Relaxed structures from a DFT study of the reaction SiH2Cl* → SiHCl* + H* (decomposition of an adsorbed fragment; the group's H moves to a surface Ge atom that is two bonds from its site) at the two atoms of one dimer (Ge-SiH2Cl and Ge-Cl) on otherwise clean Si(001)-2×1, with its top layer of Ge

They can include metastable forms and reference structures, such as a clean host or a free molecule. Learned potentials proposed many of the starting structures, and made any amorphous part.

A slab (Cl2Ge16H34Si97), relaxed in r2SCAN+rVV10 with the first 64 atoms held:
149
Lattice="15.3748 0 0 0 15.3748 0 0 0 25" pbc="T T F"
H 1.922 0.789 6
H 5.766 0.789 6
H 9.609 0.789 6
H 13.453 0.789 6
H 1.922 3.055 6
H 5.766 3.055 6
H 9.609 3.055 6
H 13.453 3.055 6
H 1.922 4.633 6
H 5.766 4.633 6
H 9.609 4.633 6
H 13.453 4.633 6
H 1.922 6.899 6
H 5.766 6.899 6
H 9.609 6.899 6
H 13.453 6.899 6
H 1.922 8.476 6
H 5.766 8.476 6
H 9.609 8.476 6
H 13.453 8.476 6
H 1.922 10.742 6
H 5.766 10.742 6
H 9.609 10.742 6
H 13.453 10.742 6
H 1.922 12.32 6
H 5.766 12.32 6
H 9.609 12.32 6
H 13.453 12.32 6
H 1.922 14.586 6
H 5.766 14.586 6
H 9.609 14.586 6
H 13.453 14.586 6
Si 1.922 1.922 6.968
Si 5.766 1.922 6.968
Si 9.609 1.922 6.968
Si 13.453 1.922 6.968
Si 1.922 5.766 6.968
Si 5.766 5.766 6.968
Si 9.609 5.766 6.968
Si 13.453 5.766 6.968
Si 1.922 9.609 6.968
Si 5.766 9.609 6.968
Si 9.609 9.609 6.968
Si 13.453 9.609 6.968
Si 1.922 13.453 6.968
Si 5.766 13.453 6.968
Si 9.609 13.453 6.968
Si 13.453 13.453 6.968
Si 0 1.922 8.327
Si 3.844 1.922 8.327
Si 7.687 1.922 8.327
Si 11.531 1.922 8.327
Si 0 5.766 8.327
Si 3.844 5.766 8.327
Si 7.687 5.766 8.327
Si 11.531 5.766 8.327
Si 0 9.609 8.327
Si 3.844 9.609 8.327
Si 7.687 9.609 8.327
Si 11.531 9.609 8.327
Si 0 13.453 8.327
Si 3.844 13.453 8.327
Si 7.687 13.453 8.327
Si 11.531 13.453 8.327
Si 3.858 0 9.689
Si 7.637 -0.001 9.69
Si 15.321 0 9.686
Si 3.889 3.843 9.684
Si 7.671 3.842 9.681
Si 11.577 3.844 9.688
Si 15.357 3.844 9.685
Si 3.856 7.686 9.684
Si 7.647 7.687 9.683
Si 11.56 7.683 9.676
Si 15.325 7.687 9.687
Si 3.889 11.534 9.68
Si 7.674 11.535 9.678
Si 11.586 11.535 9.681
Si 15.362 11.532 9.684
Si 11.536 15.373 9.692
Si 9.607 7.68 10.95
Si 9.633 11.542 10.949
Si 1.897 -0.001 10.965
Si 1.94 3.844 10.965
Si 9.622 3.842 10.967
Si 1.9 7.689 10.968
Si 1.944 11.531 10.966
Si 9.579 15.365 10.986
Si 5.744 -0.001 11.129
Si 5.787 3.837 11.114
Si 13.474 3.845 11.123
Si 5.747 7.686 11.11
Si 13.432 7.687 11.127
Si 5.785 11.545 11.105
Si 13.479 11.531 11.12
Si 13.425 15.373 11.123
Si 9.672 9.614 12.244
Si 1.92 1.922 12.3
Si 9.612 1.924 12.311
Si 1.916 5.765 12.303
Si 9.637 5.765 12.292
Si 1.926 9.611 12.307
Si 9.602 13.437 12.328
Si 1.92 13.453 12.302
Si 5.765 1.924 12.523
Si 13.451 1.921 12.518
Si 5.746 5.763 12.503
Si 13.444 5.762 12.525
Si 5.745 9.62 12.483
Si 13.452 9.614 12.519
Si 5.768 13.45 12.528
Si 13.448 13.451 12.518
Si 7.792 9.592 13.65
Si 0.073 1.792 13.795
Si 7.76 1.787 13.807
Si 11.46 2.046 13.805
Si 3.767 2.053 13.795
Si 3.763 5.638 13.795
Si 11.438 5.65 13.795
Si 7.756 5.795 13.755
Si 0.068 5.896 13.797
Si 0.073 9.48 13.796
Si 3.777 9.746 13.801
Si 11.448 9.743 13.777
Si 3.768 13.324 13.796
Si 11.46 13.308 13.81
Si 0.071 13.578 13.794
Si 7.755 13.571 13.831
Ge 2.905 0 14.604
Ge 0.93 3.845 14.606
Ge 8.685 3.797 14.645
Ge 2.909 7.693 14.603
Ge 0.935 11.529 14.608
Ge 10.6 15.364 14.605
Ge 8.659 11.544 14.684
Ge 10.913 7.705 14.906
Ge 8.412 7.727 14.997
Ge 8.219 0 15.414
Ge 3.315 3.844 15.41
Ge 11.063 3.851 15.425
Ge 0.527 7.689 15.414
Ge 3.322 11.536 15.416
Ge 11.066 11.51 15.439
Ge 0.524 15.372 15.407
Cl 11.628 7.719 16.983
H 5.972 7.853 17.091
Si 7.413 8.206 17.093
Cl 7.498 10.277 17.349
H 8.089 7.612 18.266

A slab (Cl2Ge16H34Si97), relaxed in r2SCAN+rVV10 with the first 64 atoms held:
149
Lattice="15.3748 0 0 0 15.3748 0 0 0 25" pbc="T T F"
H 1.922 0.789 6
H 5.766 0.789 6
H 9.609 0.789 6
H 13.453 0.789 6
H 1.922 3.055 6
H 5.766 3.055 6
H 9.609 3.055 6
H 13.453 3.055 6
H 1.922 4.633 6
H 5.766 4.633 6
H 9.609 4.633 6
H 13.453 4.633 6
H 1.922 6.899 6
H 5.766 6.899 6
H 9.609 6.899 6
H 13.453 6.899 6
H 1.922 8.476 6
H 5.766 8.476 6
H 9.609 8.476 6
H 13.453 8.476 6
H 1.922 10.742 6
H 5.766 10.742 6
H 9.609 10.742 6
H 13.453 10.742 6
H 1.922 12.32 6
H 5.766 12.32 6
H 9.609 12.32 6
H 13.453 12.32 6
H 1.922 14.586 6
H 5.766 14.586 6
H 9.609 14.586 6
H 13.453 14.586 6
Si 1.922 1.922 6.968
Si 5.766 1.922 6.968
Si 9.609 1.922 6.968
Si 13.453 1.922 6.968
Si 1.922 5.766 6.968
Si 5.766 5.766 6.968
Si 9.609 5.766 6.968
Si 13.453 5.766 6.968
Si 1.922 9.609 6.968
Si 5.766 9.609 6.968
Si 9.609 9.609 6.968
Si 13.453 9.609 6.968
Si 1.922 13.453 6.968
Si 5.766 13.453 6.968
Si 9.609 13.453 6.968
Si 13.453 13.453 6.968
Si 0 1.922 8.327
Si 3.844 1.922 8.327
Si 7.687 1.922 8.327
Si 11.531 1.922 8.327
Si 0 5.766 8.327
Si 3.844 5.766 8.327
Si 7.687 5.766 8.327
Si 11.531 5.766 8.327
Si 0 9.609 8.327
Si 3.844 9.609 8.327
Si 7.687 9.609 8.327
Si 11.531 9.609 8.327
Si 0 13.453 8.327
Si 3.844 13.453 8.327
Si 7.687 13.453 8.327
Si 11.531 13.453 8.327
Si 3.858 0 9.687
Si 7.637 0 9.688
Si 11.542 0 9.688
Si 15.323 0 9.685
Si 3.888 3.842 9.682
Si 7.672 3.841 9.68
Si 11.583 3.842 9.684
Si 15.358 3.843 9.683
Si 3.855 7.688 9.685
Si 7.644 7.688 9.684
Si 11.554 7.688 9.682
Si 15.323 7.688 9.687
Si 3.889 11.532 9.682
Si 7.673 11.534 9.68
Si 11.582 11.532 9.686
Si 15.36 11.532 9.684
Si 1.899 0 10.966
Si 9.583 0.001 10.974
Si 1.94 3.843 10.964
Si 9.628 3.838 10.957
Si 1.898 7.687 10.967
Si 9.598 7.687 10.96
Si 1.942 11.53 10.966
Si 9.627 11.535 10.96
Si 5.743 0.002 11.125
Si 13.428 0.001 11.122
Si 5.786 3.836 11.109
Si 13.478 3.846 11.122
Si 5.747 7.688 11.113
Si 13.431 7.687 11.128
Si 5.787 11.54 11.11
Si 13.479 11.53 11.122
Si 1.922 1.922 12.302
Si 9.613 1.927 12.31
Si 1.919 5.763 12.3
Si 9.649 5.756 12.277
Si 1.922 9.61 12.305
Si 9.645 9.614 12.282
Si 1.922 13.453 12.302
Si 9.615 13.45 12.309
Si 5.765 1.926 12.521
Si 13.456 1.923 12.518
Si 5.745 5.759 12.496
Si 13.452 5.761 12.525
Si 5.744 9.617 12.498
Si 13.452 9.613 12.525
Si 5.766 13.452 12.52
Si 13.457 13.453 12.517
Si 7.766 5.789 13.72
Si 7.762 9.59 13.732
Si 0.076 1.793 13.796
Si 7.761 1.794 13.804
Si 3.769 2.056 13.797
Si 11.463 2.055 13.802
Si 3.763 5.64 13.786
Si 11.446 5.642 13.789
Si 0.076 5.898 13.799
Si 0.075 9.474 13.802
Si 3.767 9.744 13.794
Si 11.445 9.73 13.788
Si 3.77 13.325 13.795
Si 11.465 13.324 13.802
Si 0.076 13.578 13.796
Si 7.761 13.59 13.804
Ge 2.909 0.003 14.602
Ge 10.604 0.002 14.605
Ge 0.936 3.846 14.607
Ge 8.683 3.804 14.641
Ge 2.925 7.692 14.617
Ge 0.938 11.526 14.606
Ge 8.689 11.58 14.636
Ge 10.909 7.686 14.91
Ge 8.412 7.687 15.011
Ge 8.218 0.004 15.41
Ge 3.321 3.853 15.409
Ge 11.063 3.853 15.426
Ge 0.53 7.686 15.427
Ge 3.323 11.534 15.413
Ge 11.068 11.522 15.424
Ge 0.528 15.373 15.408
Cl 5.417 7.489 17.013
Cl 11.596 7.688 17
Si 7.488 7.604 17.183
H 7.932 6.382 17.895
H 7.79 8.813 17.983

A slab (Cl2Ge16H34Si97), relaxed in r2SCAN+rVV10 with the first 64 atoms held:
149
Lattice="15.3748 0 0 0 15.3748 0 0 0 25" pbc="T T F"
H 1.922 0.789 6
H 5.766 0.789 6
H 9.609 0.789 6
H 13.453 0.789 6
H 1.922 3.055 6
H 5.766 3.055 6
H 9.609 3.055 6
H 13.453 3.055 6
H 1.922 4.633 6
H 5.766 4.633 6
H 9.609 4.633 6
H 13.453 4.633 6
H 1.922 6.899 6
H 5.766 6.899 6
H 9.609 6.899 6
H 13.453 6.899 6
H 1.922 8.476 6
H 5.766 8.476 6
H 9.609 8.476 6
H 13.453 8.476 6
H 1.922 10.742 6
H 5.766 10.742 6
H 9.609 10.742 6
H 13.453 10.742 6
H 1.922 12.32 6
H 5.766 12.32 6
H 9.609 12.32 6
H 13.453 12.32 6
H 1.922 14.586 6
H 5.766 14.586 6
H 9.609 14.586 6
H 13.453 14.586 6
Si 1.922 1.922 6.968
Si 5.766 1.922 6.968
Si 9.609 1.922 6.968
Si 13.453 1.922 6.968
Si 1.922 5.766 6.968
Si 5.766 5.766 6.968
Si 9.609 5.766 6.968
Si 13.453 5.766 6.968
Si 1.922 9.609 6.968
Si 5.766 9.609 6.968
Si 9.609 9.609 6.968
Si 13.453 9.609 6.968
Si 1.922 13.453 6.968
Si 5.766 13.453 6.968
Si 9.609 13.453 6.968
Si 13.453 13.453 6.968
Si 0 1.922 8.327
Si 3.844 1.922 8.327
Si 7.687 1.922 8.327
Si 11.531 1.922 8.327
Si 0 5.766 8.327
Si 3.844 5.766 8.327
Si 7.687 5.766 8.327
Si 11.531 5.766 8.327
Si 0 9.609 8.327
Si 3.844 9.609 8.327
Si 7.687 9.609 8.327
Si 11.531 9.609 8.327
Si 0 13.453 8.327
Si 3.844 13.453 8.327
Si 7.687 13.453 8.327
Si 11.531 13.453 8.327
Si 3.874 0 9.691
Si 7.66 0.001 9.696
Si 11.565 0.001 9.679
Si 15.339 0 9.68
Si 3.88 3.844 9.677
Si 7.655 3.842 9.676
Si 11.565 3.841 9.688
Si 15.351 3.842 9.69
Si 3.873 7.688 9.694
Si 7.644 7.688 9.687
Si 11.556 7.688 9.676
Si 15.34 7.688 9.679
Si 3.88 11.53 9.679
Si 7.656 11.532 9.678
Si 11.562 11.532 9.691
Si 15.35 11.532 9.69
Si 1.911 0 10.965
Si 9.625 0.002 10.972
Si 1.936 3.845 10.967
Si 9.604 3.838 10.957
Si 1.908 7.688 10.967
Si 9.605 7.691 10.954
Si 1.935 11.528 10.968
Si 9.602 11.533 10.965
Si 5.764 0.001 11.133
Si 13.449 0 11.113
Si 5.767 3.847 11.106
Si 13.459 3.835 11.125
Si 5.76 7.69 11.141
Si 13.444 7.688 11.101
Si 5.769 11.528 11.109
Si 13.457 11.538 11.126
Si 1.921 1.921 12.302
Si 9.605 1.926 12.31
Si 1.922 5.767 12.306
Si 9.569 5.763 12.266
Si 1.917 9.607 12.309
Si 9.56 9.61 12.285
Si 1.921 13.453 12.302
Si 9.608 13.453 12.307
Si 5.761 1.933 12.512
Si 13.451 1.914 12.524
Si 5.774 5.753 12.519
Si 13.476 5.768 12.498
Si 5.774 9.623 12.528
Si 13.473 9.606 12.503
Si 5.761 13.445 12.511
Si 13.45 13.46 12.524
Si 11.448 5.771 13.713
Si 11.446 9.604 13.726
Si 0.075 1.786 13.796
Si 11.456 1.778 13.809
Si 3.769 2.059 13.794
Si 7.75 2.053 13.796
Si 3.776 5.636 13.791
Si 7.781 5.674 13.778
Si 0.077 5.899 13.804
Si 0.073 9.471 13.81
Si 3.772 9.744 13.793
Si 7.773 9.704 13.809
Si 3.77 13.319 13.793
Si 7.754 13.325 13.789
Si 0.074 13.585 13.795
Si 11.455 13.596 13.808
Ge 2.919 0.001 14.601
Ge 8.604 0 14.604
Ge 0.929 3.841 14.606
Ge 10.529 3.789 14.634
Ge 2.921 7.689 14.605
Ge 0.928 11.53 14.608
Ge 10.521 11.589 14.64
Ge 8.242 7.681 15.005
Ge 10.738 7.683 14.961
Ge 10.988 0 15.418
Ge 3.313 3.849 15.409
Ge 8.151 3.861 15.397
Ge 0.536 7.683 15.427
Ge 3.311 11.531 15.411
Ge 8.147 11.532 15.413
Ge 0.536 15.372 15.411
Cl 11.636 7.66 16.96
H 6.072 7.275 17.301
Si 7.544 7.471 17.263
H 8.215 6.322 17.911
Cl 7.984 9.163 18.349

A slab (Cl2Ge16H34Si97), relaxed in r2SCAN+rVV10 with the first 64 atoms held:
149
Lattice="15.3748 0 0 0 15.3748 0 0 0 25" pbc="T T F"
H 1.922 0.789 6
H 5.766 0.789 6
H 9.609 0.789 6
H 13.453 0.789 6
H 1.922 3.055 6
H 5.766 3.055 6
H 9.609 3.055 6
H 13.453 3.055 6
H 1.922 4.633 6
H 5.766 4.633 6
H 9.609 4.633 6
H 13.453 4.633 6
H 1.922 6.899 6
H 5.766 6.899 6
H 9.609 6.899 6
H 13.453 6.899 6
H 1.922 8.476 6
H 5.766 8.476 6
H 9.609 8.476 6
H 13.453 8.476 6
H 1.922 10.742 6
H 5.766 10.742 6
H 9.609 10.742 6
H 13.453 10.742 6
H 1.922 12.32 6
H 5.766 12.32 6
H 9.609 12.32 6
H 13.453 12.32 6
H 1.922 14.586 6
H 5.766 14.586 6
H 9.609 14.586 6
H 13.453 14.586 6
Si 1.922 1.922 6.968
Si 5.766 1.922 6.968
Si 9.609 1.922 6.968
Si 13.453 1.922 6.968
Si 1.922 5.766 6.968
Si 5.766 5.766 6.968
Si 9.609 5.766 6.968
Si 13.453 5.766 6.968
Si 1.922 9.609 6.968
Si 5.766 9.609 6.968
Si 9.609 9.609 6.968
Si 13.453 9.609 6.968
Si 1.922 13.453 6.968
Si 5.766 13.453 6.968
Si 9.609 13.453 6.968
Si 13.453 13.453 6.968
Si 0 1.922 8.327
Si 3.844 1.922 8.327
Si 7.687 1.922 8.327
Si 11.531 1.922 8.327
Si 0 5.766 8.327
Si 3.844 5.766 8.327
Si 7.687 5.766 8.327
Si 11.531 5.766 8.327
Si 0 9.609 8.327
Si 3.844 9.609 8.327
Si 7.687 9.609 8.327
Si 11.531 9.609 8.327
Si 0 13.453 8.327
Si 3.844 13.453 8.327
Si 7.687 13.453 8.327
Si 11.531 13.453 8.327
Si 3.874 0 9.692
Si 7.66 0 9.697
Si 11.564 0 9.681
Si 15.339 0 9.681
Si 3.878 3.844 9.678
Si 7.655 3.842 9.676
Si 11.566 3.842 9.689
Si 15.351 3.843 9.691
Si 3.872 7.687 9.693
Si 7.644 7.688 9.686
Si 11.557 7.687 9.676
Si 15.34 7.687 9.679
Si 3.878 11.531 9.677
Si 7.655 11.532 9.676
Si 11.565 11.533 9.689
Si 15.349 11.533 9.69
Si 1.911 0.001 10.966
Si 9.624 -0.001 10.976
Si 1.935 3.847 10.969
Si 9.605 3.84 10.958
Si 1.909 7.688 10.966
Si 9.606 7.688 10.953
Si 1.933 11.532 10.966
Si 9.605 11.534 10.958
Si 5.765 0 11.135
Si 13.45 0 11.115
Si 5.766 3.844 11.105
Si 13.459 3.838 11.128
Si 5.76 7.687 11.137
Si 13.445 7.688 11.103
Si 5.766 11.53 11.105
Si 13.458 11.538 11.128
Si 1.921 1.923 12.303
Si 9.605 1.927 12.309
Si 1.923 5.769 12.307
Si 9.567 5.764 12.272
Si 1.922 9.611 12.302
Si 9.569 9.612 12.274
Si 9.604 13.446 12.311
Si 1.92 13.454 12.302
Si 5.76 1.932 12.514
Si 13.453 1.916 12.525
Si 5.77 5.75 12.517
Si 13.479 5.771 12.505
Si 5.769 9.624 12.516
Si 13.479 9.604 12.506
Si 5.76 13.442 12.515
Si 13.452 13.459 12.526
Si 11.448 5.771 13.723
Si 11.449 9.602 13.726
Si 0.076 1.789 13.799
Si 11.456 1.781 13.806
Si 3.768 2.058 13.797
Si 7.751 2.051 13.796
Si 3.775 5.634 13.788
Si 7.773 5.664 13.779
Si 0.083 5.904 13.811
Si 0.084 9.47 13.808
Si 3.771 9.743 13.781
Si 7.773 9.707 13.778
Si 3.768 13.316 13.796
Si 7.75 13.319 13.801
Si 0.075 13.584 13.797
Si 11.455 13.592 13.807
Ge 2.919 -0.001 14.602
Ge 0.935 3.843 14.607
Ge 10.526 3.788 14.636
Ge 2.947 7.689 14.621
Ge 0.936 11.53 14.605
Ge 10.527 11.585 14.641
Ge 8.605 15.373 14.604
Ge 8.229 7.686 14.97
Ge 10.723 7.684 14.963
Ge 10.987 0 15.412
Ge 3.317 3.852 15.41
Ge 8.149 3.859 15.404
Ge 0.546 7.688 15.439
Ge 3.319 11.521 15.41
Ge 8.148 11.509 15.406
Ge 0.537 15.373 15.412
Cl 11.544 7.676 16.998
Cl 5.351 8.056 17.046
Si 7.407 7.734 17.189
H 7.592 6.451 17.904
H 7.954 8.853 17.986

A slab (Cl2Ge16H34Si97), relaxed in r2SCAN+rVV10 with the first 64 atoms held:
149
Lattice="15.3748 0 0 0 15.3748 0 0 0 25" pbc="T T F"
H 1.922 0.789 6
H 5.766 0.789 6
H 9.609 0.789 6
H 13.453 0.789 6
H 1.922 3.055 6
H 5.766 3.055 6
H 9.609 3.055 6
H 13.453 3.055 6
H 1.922 4.633 6
H 5.766 4.633 6
H 9.609 4.633 6
H 13.453 4.633 6
H 1.922 6.899 6
H 5.766 6.899 6
H 9.609 6.899 6
H 13.453 6.899 6
H 1.922 8.476 6
H 5.766 8.476 6
H 9.609 8.476 6
H 13.453 8.476 6
H 1.922 10.742 6
H 5.766 10.742 6
H 9.609 10.742 6
H 13.453 10.742 6
H 1.922 12.32 6
H 5.766 12.32 6
H 9.609 12.32 6
H 13.453 12.32 6
H 1.922 14.586 6
H 5.766 14.586 6
H 9.609 14.586 6
H 13.453 14.586 6
Si 1.922 1.922 6.968
Si 5.766 1.922 6.968
Si 9.609 1.922 6.968
Si 13.453 1.922 6.968
Si 1.922 5.766 6.968
Si 5.766 5.766 6.968
Si 9.609 5.766 6.968
Si 13.453 5.766 6.968
Si 1.922 9.609 6.968
Si 5.766 9.609 6.968
Si 9.609 9.609 6.968
Si 13.453 9.609 6.968
Si 1.922 13.453 6.968
Si 5.766 13.453 6.968
Si 9.609 13.453 6.968
Si 13.453 13.453 6.968
Si 0 1.922 8.327
Si 3.844 1.922 8.327
Si 7.687 1.922 8.327
Si 11.531 1.922 8.327
Si 0 5.766 8.327
Si 3.844 5.766 8.327
Si 7.687 5.766 8.327
Si 11.531 5.766 8.327
Si 0 9.609 8.327
Si 3.844 9.609 8.327
Si 7.687 9.609 8.327
Si 11.531 9.609 8.327
Si 0 13.453 8.327
Si 3.844 13.453 8.327
Si 7.687 13.453 8.327
Si 11.531 13.453 8.327
Si 3.874 0 9.691
Si 7.66 0 9.696
Si 11.565 -0.001 9.679
Si 15.339 0 9.68
Si 3.88 3.845 9.678
Si 7.656 3.843 9.678
Si 11.562 3.843 9.691
Si 15.35 3.843 9.691
Si 3.873 7.687 9.694
Si 7.644 7.687 9.687
Si 11.556 7.686 9.675
Si 15.34 7.687 9.679
Si 3.879 11.531 9.677
Si 7.656 11.533 9.676
Si 11.566 11.534 9.687
Si 15.351 11.533 9.69
Si 1.911 0.001 10.965
Si 9.626 -0.002 10.973
Si 1.936 3.846 10.967
Si 9.602 3.844 10.967
Si 1.909 7.688 10.967
Si 9.606 7.683 10.954
Si 1.936 11.53 10.967
Si 9.606 11.536 10.957
Si 5.764 0 11.133
Si 13.45 0 11.113
Si 5.768 3.847 11.108
Si 13.456 3.837 11.127
Si 5.76 7.685 11.14
Si 13.443 7.687 11.101
Si 5.767 11.53 11.104
Si 13.458 11.539 11.126
Si 1.921 1.922 12.302
Si 9.609 1.922 12.308
Si 1.92 5.768 12.306
Si 9.56 5.766 12.29
Si 1.922 9.608 12.305
Si 9.573 9.612 12.267
Si 9.605 13.448 12.31
Si 1.921 13.454 12.302
Si 5.761 1.931 12.512
Si 13.452 1.915 12.524
Si 5.773 5.752 12.526
Si 13.47 5.77 12.503
Si 5.772 9.623 12.516
Si 13.474 9.606 12.501
Si 5.761 13.443 12.512
Si 13.451 13.46 12.524
Si 11.446 5.775 13.733
Si 11.448 9.6 13.722
Si 0.075 1.787 13.796
Si 11.457 1.778 13.807
Si 3.77 2.058 13.794
Si 7.754 2.05 13.79
Si 3.773 5.633 13.793
Si 7.769 5.67 13.809
Si 0.075 5.9 13.803
Si 0.078 9.474 13.802
Si 3.776 9.741 13.791
Si 7.78 9.701 13.77
Si 3.769 13.318 13.793
Si 7.75 13.321 13.797
Si 0.074 13.587 13.795
Si 11.455 13.597 13.809
Ge 2.919 0 14.601
Ge 8.604 -0.001 14.604
Ge 0.929 3.842 14.606
Ge 10.523 3.785 14.637
Ge 2.92 7.688 14.604
Ge 0.929 11.531 14.606
Ge 10.527 11.586 14.635
Ge 8.231 7.697 14.999
Ge 10.724 7.691 14.972
Ge 0.536 -0.001 15.412
Ge 10.988 0.001 15.418
Ge 3.312 3.847 15.412
Ge 8.15 3.843 15.413
Ge 0.534 7.687 15.423
Ge 3.313 11.528 15.409
Ge 8.148 11.51 15.395
Cl 11.572 7.708 16.992
Si 7.469 7.968 17.231
H 6.045 8.389 17.19
H 8.268 8.989 17.944
Cl 7.574 6.21 18.297

A slab (Cl2Ge16H34Si97), relaxed in r2SCAN+rVV10 with the first 64 atoms held:
149
Lattice="15.3748 0 0 0 15.3748 0 0 0 25" pbc="T T F"
H 1.922 0.789 6
H 5.766 0.789 6
H 9.609 0.789 6
H 13.453 0.789 6
H 1.922 3.055 6
H 5.766 3.055 6
H 9.609 3.055 6
H 13.453 3.055 6
H 1.922 4.633 6
H 5.766 4.633 6
H 9.609 4.633 6
H 13.453 4.633 6
H 1.922 6.899 6
H 5.766 6.899 6
H 9.609 6.899 6
H 13.453 6.899 6
H 1.922 8.476 6
H 5.766 8.476 6
H 9.609 8.476 6
H 13.453 8.476 6
H 1.922 10.742 6
H 5.766 10.742 6
H 9.609 10.742 6
H 13.453 10.742 6
H 1.922 12.32 6
H 5.766 12.32 6
H 9.609 12.32 6
H 13.453 12.32 6
H 1.922 14.586 6
H 5.766 14.586 6
H 9.609 14.586 6
H 13.453 14.586 6
Si 1.922 1.922 6.968
Si 5.766 1.922 6.968
Si 9.609 1.922 6.968
Si 13.453 1.922 6.968
Si 1.922 5.766 6.968
Si 5.766 5.766 6.968
Si 9.609 5.766 6.968
Si 13.453 5.766 6.968
Si 1.922 9.609 6.968
Si 5.766 9.609 6.968
Si 9.609 9.609 6.968
Si 13.453 9.609 6.968
Si 1.922 13.453 6.968
Si 5.766 13.453 6.968
Si 9.609 13.453 6.968
Si 13.453 13.453 6.968
Si 0 1.922 8.327
Si 3.844 1.922 8.327
Si 7.687 1.922 8.327
Si 11.531 1.922 8.327
Si 0 5.766 8.327
Si 3.844 5.766 8.327
Si 7.687 5.766 8.327
Si 11.531 5.766 8.327
Si 0 9.609 8.327
Si 3.844 9.609 8.327
Si 7.687 9.609 8.327
Si 11.531 9.609 8.327
Si 0 13.453 8.327
Si 3.844 13.453 8.327
Si 7.687 13.453 8.327
Si 11.531 13.453 8.327
Si 7.638 -0.001 9.695
Si 15.321 0.001 9.686
Si 3.891 3.846 9.691
Si 7.67 3.843 9.689
Si 11.561 3.85 9.702
Si 15.35 3.845 9.69
Si 3.855 7.681 9.679
Si 7.646 7.684 9.679
Si 11.568 7.674 9.666
Si 15.333 7.684 9.683
Si 3.887 11.539 9.675
Si 7.669 11.536 9.673
Si 11.595 11.543 9.668
Si 15.368 11.534 9.682
Si 3.865 15.372 9.695
Si 11.528 15.371 9.697
Si 9.616 7.654 10.926
Si 9.641 11.564 10.92
Si 1.897 0.002 10.965
Si 1.936 3.846 10.966
Si 9.606 3.857 11.001
Si 1.904 7.688 10.968
Si 1.947 11.534 10.967
Si 9.572 15.358 11.004
Si 13.421 0.004 11.121
Si 5.792 3.845 11.131
Si 13.463 3.848 11.134
Si 5.742 7.676 11.101
Si 13.441 7.673 11.114
Si 13.482 11.537 11.11
Si 5.778 11.554 11.099
Si 5.752 15.366 11.146
Si 9.706 9.611 12.146
Si 1.915 1.924 12.302
Si 9.598 1.921 12.327
Si 1.909 5.767 12.306
Si 9.593 5.788 12.344
Si 1.946 9.612 12.305
Si 9.545 13.423 12.341
Si 1.915 13.456 12.303
Si 5.752 9.615 12.443
Si 5.761 1.924 12.532
Si 13.441 1.921 12.529
Si 5.752 5.774 12.531
Si 13.43 5.765 12.54
Si 13.502 9.608 12.485
Si 13.454 13.453 12.514
Si 5.779 13.44 12.556
Si 7.846 9.617 13.484
Si 11.478 9.63 13.68
Si 0.068 1.794 13.797
Si 7.752 1.795 13.824
Si 3.76 2.052 13.799
Si 11.449 2.059 13.823
Si 3.755 5.636 13.797
Si 11.417 5.661 13.817
Si 0.062 5.9 13.803
Si 0.096 9.477 13.793
Si 3.801 9.74 13.795
Si 3.763 13.322 13.795
Si 11.436 13.408 13.769
Si 0.07 13.582 13.8
Si 7.725 5.858 13.864
Si 7.758 13.482 13.9
Ge 10.53 0.038 14.647
Ge 0.925 3.848 14.609
Ge 2.918 7.696 14.604
Ge 0.941 11.531 14.607
Ge 2.902 15.373 14.609
Ge 8.664 3.819 14.678
Ge 10.863 7.704 14.926
Ge 8.373 7.878 15.047
Ge 8.329 11.384 15.026
Ge 10.82 11.472 15.03
Ge 0.519 0.002 15.412
Ge 3.308 3.845 15.414
Ge 11.047 3.86 15.439
Ge 0.533 7.692 15.42
Ge 3.326 11.531 15.41
Ge 8.163 15.359 15.437
H 6.047 9.592 16.38
H 11.414 11.454 16.442
Si 7.533 9.629 16.515
Cl 11.698 7.831 16.949
Cl 7.97 9.631 18.525
